First-principles data

formula & symmetry & case & functional & result \\
\hline
ordered Cd$_{0.5}$Zn$_{0.5}$Te & #156 & (11-20) facet, slab thickness = 11.0 Å & PBEsol & electron affinity (EA) 3.66 eV \\
KInS$_{2}$ (potassium indium sulfide) & #166 & (11-20) facet, slab thickness = 5.9 Å & PBE0@PBE & electron affinity (EA) 2.25 eV \\
ordered Cd$_{0.6}$Hg$_{0.4}$S$_{0.8}$Se$_{0.2}$ & #160 & (11-20) facet, slab thickness = 8.5 Å & PBEsol+D3 & ionisation energy 5.68 eV \\
Ge$_{2}$Si$_{7}$C$_{3}$ & #8 & substitutional bismuth impurity at the germanium site (BiGe) (4-fold site), 1 out of 6 & r2SCAN & lattice parameter along the a axis 13.00 Å; lattice parameter b 3.524 Å; lattice parameter c 8.601 Å; ⟨d$_{NN}$⟩ (dopant site, 4-fold coordination) 2.568 Å; volumetric strain based on volume per atom 2.270 % \\